Calculated properties

r2SCAN meta-GGA run on TiWNi₆(0 1 0) surface (Pmm2) (remark: on the TiNi3 side of (010), with the saddle 0.51 eV below the gas) finished: barrier to splitting gaseous H2O in r2SCAN = 0.00 eV
r2SCAN meta-GGA run on Pd3B (Pnma), (010) surface (remark: on (010), next to Pd) finished: barrier to splitting gaseous H2O in r2SCAN = 0.66 eV, barrier to splitting adsorbed H2O in r2SCAN = 1.25 eV, transition-state energy for splitting H2O in r2SCAN = 0.658 eV, energy of H2O's fragments side by side in r2SCAN = -0.08 eV
r2SCAN meta-GGA run on Hf₂ZrAlN(1 3 0) surface (Cmcm) (remark: on (130), with the saddle 0.66 eV below the gas) finished: barrier to splitting gaseous H2O in r2SCAN = 0.00 eV
r2SCAN meta-GGA run on CaMg₃Al₈(0001) surface (P3m1) (remark: on the Mg side of (0001), O next to Mg, H to Al) finished: barrier to splitting gaseous H2O in r2SCAN = 0.03 eV, barrier to splitting adsorbed H2O in r2SCAN = 0.81 eV, transition-state energy for splitting H2O in r2SCAN = 0.03 eV
r2SCAN meta-GGA run on HfNi₃Si₂(1 0 0) surface (C2/m) (remark: on the second side of (100), with the saddle 0.90 eV below the gas) finished: barrier to splitting gaseous H2O in r2SCAN = 0.00 eV
r2SCAN meta-GGA run on NbNi₄(1 2 1) surface (I4/m) (remark: on (121), with the saddle 0.49 eV below the gas) finished: barrier to splitting gaseous H2O in r2SCAN = 0.00 eV
r2SCAN meta-GGA run on Ta₂CoB₂(2 0 1) surface (P4/mbm) (remark: on (201), with the saddle 0.64 eV below the gas) finished: barrier to splitting gaseous H2O in r2SCAN = 0.00 eV
r2SCAN meta-GGA run on SrSb2 (P21/m), (10-2) surface (remark: on (10−2), with the saddle 0.48 eV below the gas) finished: barrier to splitting gaseous H2O in r2SCAN = 0.00 eV
r2SCAN meta-GGA run on Zr₃Cu₄Ge₂(112̄0) surface (P6̄2m) (remark: on the Zr2Cu side of (11−20), with the saddle 0.95 eV below the gas) finished: barrier to splitting gaseous H2O in r2SCAN = 0.00 eV
r2SCAN meta-GGA run on Pr3Pd4Ge4 (Immm), (121) surface (remark: on (121), with the saddle 0.30 eV below the gas) finished: barrier to splitting gaseous H2O in r2SCAN = 0.00 eV
r2SCAN meta-GGA run on Li₃Cu₁₃(1 1 1) surface (Amm2) (remark: on the LiCu3 side of (111), with the saddle 0.50 eV below the gas) finished: barrier to splitting gaseous H2O in r2SCAN = 0.00 eV
the study of a molecule's splitting in DFT (r2SCAN, on a path from the gas that only a learned potential relaxed) run on LaZrN₂(101̄4) surface (R3̄m) (remark: on (10−14)) finished: barrier to splitting gaseous H2O in r2SCAN = 0.00 eV
r2SCAN meta-GGA run on V₂FeB₂(2 0 1) surface (P4/mbm) (remark: on (201), with the saddle 0.29 eV below the gas) finished: barrier to splitting gaseous H2O in r2SCAN = 0.00 eV
r2SCAN meta-GGA run on Ti₅VIr₆(1 2 3) surface (Immm) (remark: on (123), with the saddle 0.70 eV below the gas) finished: barrier to splitting gaseous H2O in r2SCAN = 0.00 eV
r2SCAN meta-GGA run on Zr₄GaN₂(1 3 0) surface (Cmcm) (remark: on (130), with the saddle 0.70 eV below the gas) finished: barrier to splitting gaseous H2O in r2SCAN = 0.00 eV
r2SCAN meta-GGA run on CaAg (Cmcm), (010) surface (remark: on (010), with the saddle 0.53 eV below the gas) finished: barrier to splitting gaseous H2O in r2SCAN = 0.00 eV